Computed values

the asymmetric 47° grain boundary (1 -1 0)/(-1 -5 2) in θ-CuAl2 / LAK + Landauer transport (remark: the same calculation in r2SCAN missed its lab check on pure metals' clean boundaries) / specific resistance: 1.16 fΩ m² / mean electron reflection probability (incident from the (1 -1 0) grain): 49.8 % / mean electron reflection probability (incident from the (-1 -5 2) grain): 52.5 % / Landauer conductance per area: 0.4399 ×10¹⁵ S/m²
[1-10]-tilt symmetric (1 1 10) grain boundary in MoSi2 (C11b structure) / PBEsol + Landauer transport (remark: the same calculation in r2SCAN missed its lab check on pure metals' clean boundaries; sensitive to the cell, as the crystal has few channels) / specific resistance: 9.94 fΩ m² / mean electron reflection probability: 60.0 % / Landauer conductance per area: 0.06031 ×10¹⁵ S/m²
the asymmetric 61.9° grain boundary (1 -5 5)/(-7 -1 1) (Σ17) in L12 Al3Li / r2SCAN + Landauer transport (remark: this method missed its lab check on pure metals' clean boundaries) / specific resistance: 0.859 fΩ m² / mean electron reflection probability: 44.4 % / Landauer conductance per area: 0.5164 ×10¹⁵ S/m²
Σ19 (32-50)[0001] symmetric tilt grain boundary in hcp Hf / LAK + Landauer transport (remark: the same calculation in r2SCAN missed its lab check; may depend on the cell's size) / specific resistance: 1.67 fΩ m² / mean electron reflection probability: 46.0 % / Landauer conductance per area: 0.2758 ×10¹⁵ S/m²